First-principles data

Crystal & Space group & Functional & Result \\
\hline
VMnGa & P63/mmc & r²SCAN & unscreened plasma energy of the conduction electrons 4.08 eV; lowest of the three principal unscreened plasma energies 3.51 eV; lowest plasmon energy ħω_pl 17.51 eV; solar absorptance αs (opaque) 47 %; daylight transmittance of a 10 nm film 22 %; energy width ΔE of the hyperbolic window 0.00 eV \\
Sr6AgZn5 & Cmmm & r²SCAN & unscreened plasma energy of the conduction electrons 4.18 eV; lowest of the three principal unscreened plasma energies 3.96 eV; lowest plasmon energy ħω_pl 7.11 eV; Q_LSP (−ε′/ε″) at 633 nm 0.54; solar absorptance αs (opaque) 32 %; daylight transmittance of a 10 nm film 44 % \\
Nb4B3C2 & Cmcm & r²SCAN & unscreened plasma energy of the conduction electrons 3.69 eV; lowest of the three principal unscreened plasma energies 2.09 eV; solar absorptance αs (opaque) 41 %; daylight transmittance of a 10 nm film 14 %; mean interband ε″ (800–2500 nm) 35 \\
Sr3InN & Pm-3m & r2SCAN+rVV10 & unscreened plasma energy of the conduction electrons 2.03 eV; lowest plasmon energy ħω_pl 6.70 eV; solar absorptance αs (opaque) 66 %; daylight transmittance of a 10 nm film 60 %; mean interband ε″ (800–2500 nm) 11 \\
Y2RhPt & Pmc21 & r²SCAN & unscreened plasma energy of the conduction electrons 3.25 eV; lowest of the three principal unscreened plasma energies 3.07 eV; lowest plasmon energy ħω_pl 11.47 eV; Q_LSP (−ε′/ε″) at 633 nm 0.01; solar absorptance αs (opaque) 44 %; daylight transmittance of a 10 nm film 25 % \\
ScAg2Zn & F-43m & r²SCAN & unscreened plasma energy of the conduction electrons 5.32 eV; lowest plasmon energy ħω_pl 11.24 eV; Q_LSP (−ε′/ε″) at 633 nm 0.58; solar absorptance αs (opaque) 37 %; daylight transmittance of a 10 nm film 44 %; mean interband ε″ (800–2500 nm) 28 \\
Y2NiCu3Ge4 & P-4m2 & r²SCAN & unscreened plasma energy of the conduction electrons 5.02 eV; lowest of the three principal unscreened plasma energies 4.32 eV; lowest plasmon energy ħω_pl 15.65 eV; Q_LSP (−ε′/ε″) at 633 nm 0.14; solar absorptance αs (opaque) 39 %; daylight transmittance of a 10 nm film 27 % \\
SrZn3 & Cmcm & r²SCAN & unscreened plasma energy of the conduction electrons 4.81 eV; lowest of the three principal unscreened plasma energies 3.47 eV; lowest plasmon energy ħω_pl 10.46 eV; Q_LSP (−ε′/ε″) at 633 nm 0.39; solar absorptance αs (opaque) 37 %; daylight transmittance of a 10 nm film 31 % \\
TaFe2Ru & F-43m & r²SCAN & unscreened plasma energy of the conduction electrons 2.80 eV; lowest plasmon energy ħω_pl 16.29 eV; solar absorptance αs (opaque) 40 %; daylight transmittance of a 10 nm film 18 %; mean interband ε″ (800–2500 nm) 53 \\
LaCo3Si2 & P6/mmm & r²SCAN & unscreened plasma energy of the conduction electrons 4.13 eV; lowest of the three principal unscreened plasma energies 2.49 eV; lowest plasmon energy ħω_pl 15.63 eV; Q_LSP (−ε′/ε″) at 633 nm 0.18; solar absorptance αs (opaque) 44 %; daylight transmittance of a 10 nm film 33 % \\
Ca2YIn3 & P4/mmm & r²SCAN & unscreened plasma energy of the conduction electrons 4.58 eV; lowest of the three principal unscreened plasma energies 3.83 eV; lowest plasmon energy ħω_pl 11.74 eV; Q_LSP (−ε′/ε″) at 633 nm 0.12; solar absorptance αs (opaque) 38 %; daylight transmittance of a 10 nm film 20 % \\
MgPtAuIn & P4mm & r²SCAN & unscreened plasma energy of the conduction electrons 7.51 eV; lowest of the three principal unscreened plasma energies 7.37 eV; Q_LSP (−ε′/ε″) at 633 nm 0.75; solar absorptance αs (opaque) 24 %; daylight transmittance of a 10 nm film 27 %; energy width ΔE of the hyperbolic window 0.00 eV \\
CaAu10In & Pmmm & r²SCAN & unscreened plasma energy of the conduction electrons 4.74 eV; lowest of the three principal unscreened plasma energies 3.88 eV; Q_LSP (−ε′/ε″) at 633 nm 0.69; solar absorptance αs (opaque) 32 %; daylight transmittance of a 10 nm film 35 %; energy width ΔE of the hyperbolic window 0.00 eV \\
CaPdBi3 & Amm2 & r2SCAN+rVV10 & unscreened plasma energy of the conduction electrons 3.93 eV; lowest of the three principal unscreened plasma energies 2.93 eV; lowest plasmon energy ħω_pl 12.16 eV; Q_LSP (−ε′/ε″) at 633 nm 0.49; solar absorptance αs (opaque) 34 %; daylight transmittance of a 10 nm film 26 % \\
SrPtZn2Ge & Imm2 & r²SCAN & unscreened plasma energy of the conduction electrons 5.25 eV; lowest of the three principal unscreened plasma energies 4.90 eV; lowest plasmon energy ħω_pl 12.77 eV; Q_LSP (−ε′/ε″) at 633 nm 0.58; solar absorptance αs (opaque) 39 %; daylight transmittance of a 10 nm film 37 % \\
BaMgIn2Sn & Imm2 & r²SCAN & unscreened plasma energy of the conduction electrons 2.67 eV; lowest of the three principal unscreened plasma energies 2.16 eV; lowest plasmon energy ħω_pl 10.85 eV; solar absorptance αs (opaque) 44 %; daylight transmittance of a 10 nm film 17 %; energy width ΔE of the hyperbolic window 0.00 eV \\
Mg2NbRh5B2 & P4/mbm & r²SCAN & unscreened plasma energy of the conduction electrons 2.98 eV; lowest of the three principal unscreened plasma energies 2.85 eV; lowest plasmon energy ħω_pl 8.60 eV; solar absorptance αs (opaque) 46 %; daylight transmittance of a 10 nm film 23 %; energy width ΔE of the hyperbolic window 0.00 eV \\
Hf2RuIr & Cmcm & r²SCAN & unscreened plasma energy of the conduction electrons 4.22 eV; lowest of the three principal unscreened plasma energies 3.02 eV; lowest plasmon energy ħω_pl 13.70 eV; solar absorptance αs (opaque) 46 %; daylight transmittance of a 10 nm film 24 %; energy width ΔE of the hyperbolic window 0.00 eV \\
In3Se4 & R-3m & r2SCAN+rVV10 & unscreened plasma energy of the conduction electrons 3.38 eV; lowest of the three principal unscreened plasma energies 1.20 eV; lowest plasmon energy ħω_pl 15.51 eV; interband absorption edge 1.11 eV; solar absorptance αs (opaque) 62 %; daylight transmittance of a 10 nm film 60 % \\
Zr2MnRh & P4/mmm & r²SCAN & unscreened plasma energy of the conduction electrons 5.48 eV; lowest of the three principal unscreened plasma energies 5.39 eV; lowest plasmon energy ħω_pl 12.19 eV; Q_LSP (−ε′/ε″) at 633 nm 0.31; solar absorptance αs (opaque) 39 %; daylight transmittance of a 10 nm film 28 % \\
Ir2ZrSn & P63/mmc & r²SCAN & unscreened plasma energy of the conduction electrons 4.36 eV; lowest of the three principal unscreened plasma energies 3.40 eV; lowest plasmon energy ħω_pl 13.94 eV; solar absorptance αs (opaque) 48 %; daylight transmittance of a 10 nm film 21 %; energy width ΔE of the hyperbolic window 0.00 eV \\
Rh4PdAl5 & P4/mmm & r²SCAN & unscreened plasma energy of the conduction electrons 4.46 eV; lowest of the three principal unscreened plasma energies 4.28 eV; lowest plasmon energy ħω_pl 19.73 eV; Q_LSP (−ε′/ε″) at 633 nm 0.29; solar absorptance αs (opaque) 42 %; daylight transmittance of a 10 nm film 39 % \\
CaPt2Au10 & Fmmm & r²SCAN & unscreened plasma energy of the conduction electrons 4.77 eV; lowest of the three principal unscreened plasma energies 4.05 eV; Q_LSP (−ε′/ε″) at 633 nm 0.36; solar absorptance αs (opaque) 37 %; daylight transmittance of a 10 nm film 27 %; energy width ΔE of the hyperbolic window 0.00 eV \\
Ti2PdPtCu2Al2 & P-4m2 & r²SCAN & unscreened plasma energy of the conduction electrons 2.68 eV; lowest of the three principal unscreened plasma energies 2.63 eV; lowest plasmon energy ħω_pl 15.69 eV; solar absorptance αs (opaque) 48 %; daylight transmittance of a 10 nm film 31 %; energy width ΔE of the hyperbolic window 0.00 eV \\
SrIr2Al2 & P4/nmm & r²SCAN & unscreened plasma energy of the conduction electrons 3.88 eV; lowest of the three principal unscreened plasma energies 2.54 eV; lowest plasmon energy ħω_pl 16.06 eV; solar absorptance αs (opaque) 42 %; daylight transmittance of a 10 nm film 21 %; energy width ΔE of the hyperbolic window 0.00 eV \\
ordered ScGa0.5Al0.5 & P4/mmm & r²SCAN & unscreened plasma energy of the conduction electrons 3.79 eV; lowest plasmon energy ħω_pl 14.45 eV; Q_LSP (−ε′/ε″) at 633 nm 0.03; solar absorptance αs (opaque) 43 %; daylight transmittance of a 10 nm film 18 %; energy width ΔE of the hyperbolic window 0.00 eV \\
Rb2IrBr2Cl4 & I4/mmm & r2SCAN+rVV10 & unscreened plasma energy of the conduction electrons 1.33 eV; lowest of the three principal unscreened plasma energies 1.26 eV; lowest plasmon energy ħω_pl 0.72 eV; width Δ(ħω) of the transparency band above the plasmon 0.38 eV; solar absorptance αs (opaque) 88 %; daylight transmittance of a 10 nm film 94 % \\
MgRuZn4 & Immm & r²SCAN & unscreened plasma energy of the conduction electrons 4.25 eV; lowest of the three principal unscreened plasma energies 3.02 eV; lowest plasmon energy ħω_pl 14.31 eV; solar absorptance αs (opaque) 49 %; daylight transmittance of a 10 nm film 24 %; energy width ΔE of the hyperbolic window 0.00 eV \\
Ca2Rh4GeSb3 & P-4m2 & r²SCAN & unscreened plasma energy of the conduction electrons 3.86 eV; lowest of the three principal unscreened plasma energies 2.51 eV; lowest plasmon energy ħω_pl 16.09 eV; Q_LSP (−ε′/ε″) at 633 nm 0.55; solar absorptance αs (opaque) 41 %; daylight transmittance of a 10 nm film 41 % \\
Mg2CuIn & Amm2 & r²SCAN & unscreened plasma energy of the conduction electrons 6.89 eV; lowest of the three principal unscreened plasma energies 5.76 eV; lowest plasmon energy ħω_pl 11.58 eV; Q_LSP (−ε′/ε″) at 633 nm 0.88; solar absorptance αs (opaque) 24 %; daylight transmittance of a 10 nm film 17 % \\
Pd5Au5Al2 & C2/m & r²SCAN & unscreened plasma energy of the conduction electrons 5.56 eV; lowest of the three principal unscreened plasma energies 5.07 eV; Q_LSP (−ε′/ε″) at 633 nm 0.58; solar absorptance αs (opaque) 32 %; daylight transmittance of a 10 nm film 32 %; energy width ΔE of the hyperbolic window 0.00 eV \\
Ca2Mg4Zn & R-3m & r²SCAN & unscreened plasma energy of the conduction electrons 4.72 eV; lowest of the three principal unscreened plasma energies 4.41 eV; lowest plasmon energy ħω_pl 10.71 eV; Q_LSP (−ε′/ε″) at 633 nm 1.5; solar absorptance αs (opaque) 23 %; daylight transmittance of a 10 nm film 31 % \\